Computed values

r2SCAN meta-GGA gives orthorhombic Ga2Zn4Sr (Cmmm, orthorhombic) an interband ε2 (3 eV) of 15 and an interband ε2 (5 eV) of 5.1.
r2SCAN meta-GGA predicts that tetragonal InAu5Mg4 (P4/mmm, tetragonal) has a field gradient Vzz (In) of -3.78 ×10²¹ V/m², a field gradient's asymmetry (In) of 0.00, a quadrupole coupling size (In) of 70.6 MHz and a highest NQR line (In) of 11.8 MHz.
r2SCAN meta-GGA gives NaCuHfSeS2 (Cmcm) a distance to the next valence band of 0.27 eV.
r2SCAN meta-GGA predicts that cubic ZnPdNiZr (F-43m, cubic) has an electrons per atom (filled shells, Zn 3d) of 10 and a band centre from the Fermi level (filled shells, Zn 3d) of -7.22 eV.
r2SCAN meta-GGA predicts that cubic Ni4ScLa (F-43m, cubic) has a mean Bader basin volume (La) of 19.3 Å³, a mean Bader basin volume (Sc) of 11.2 Å³ and a mean Bader basin volume (Ni) of 14.7 Å³.
r2SCAN meta-GGA predicts that monoclinic Al3Ta2Zr4C3 (C2/c, monoclinic) has a states at the Fermi level per eV per atom of its element (Zr 4d) of 0.46, a states at the Fermi level per eV per atom of its element (Ta 5d) of 0.49, a states at the Fermi level per eV per atom of its element (Al 3p) of 0.14 and a states at the Fermi level per eV per atom of its element (C 2p) of 0.039.
r2SCAN meta-GGA gives triclinic PdCuLi2Cl6 (P1, triclinic) a distance to the next valence band of its spin of 0.10 eV.
r2SCAN meta-GGA predicts that monoclinic CoHf2As (P21/m, monoclinic) has a states at the Fermi level per eV per atom of its element (Hf 5d) of 0.57, a states at the Fermi level per eV per atom of its element (Co 3d) of 0.58, a states at the Fermi level per eV per atom of its element (As 4s) of 0.009 and a states at the Fermi level per eV per atom of its element (As 4p) of 0.12.